ordered Cd0.5Mg0.5S in R3m, #160 was studied in PBEsol, where its calculated band gap Eg equals 1.7 eV.

Within AM05, ScAl2N3 in P3m1 (+2% biaxial strain in the (0001) plane) is found to have a cell volume per atom of 12 Å^3/atom.

Within MACE-MPA-0 (machine-learned potential), LiCa2GaO4 in P4/mmm, #123 is found to have a Voigt–Reuss–Hill shear modulus of 53.09 GPa, an E_Hill of 135.1 GPa, a single-crystal elastic constant C11 of 245.2 GPa, a single-crystal elastic constant C12 of 120.4 GPa, a single-crystal elastic constant C13 of 24.15 GPa and a single-crystal elastic constant C33 of 138.2 GPa.

Lu2ScZn9 in P-3m1, #164 was studied in PBE, where its theoretical density equals 7.556 g/cm3, its average nearest-neighbor distance ⟨dNN⟩ equals 2.902 angstrom, its lattice constant a equals 5.880 angstrom, its lattice parameter c equals 7.218 angstrom and its mean distance d_avg of the 12 nearest atoms from the Zn site equals 2.942 angstrom.

hexagonal lanthanum sesquioxide in P-3m1, #164 was studied in PBE+D3(BJ), where its average high-frequency dielectric constant equals 4.792, its static refractive index n(0) averaged over directions equals 2.189 and its double refraction (ne − no) equals -0.018. As measured, it has an electronic permittivity of 4 (refractive index squared) and a refractive index of 1.89 (at 2000 nm).

Within PET-OMat-S (machine-learned potential), In5Al3N8 in C2/m (C2/m order with 58% unlike pairs) is found to have a formation energy from the elements of -0.2 eV/atom.

Within PBEsol, ordered Sc0.6In0.4N in C2/m, #12 (-0.5% [001] uniaxial strain) is found to have a longest Sc–X distance (X = first-shell neighbor) of 2.292 angstrom and a mean transverse strain ε_trans of 0.108 %.

Within PBEsol, BiOBr in Pnma (+2.25% biaxial strain in the (001) plane) is found to have a calculated band gap Eg of 2.7 eV. In the lab, unstrained BiOBr (matlockite, P4/nmm) shows a band gap of 2.7 eV (indirect, approximate value).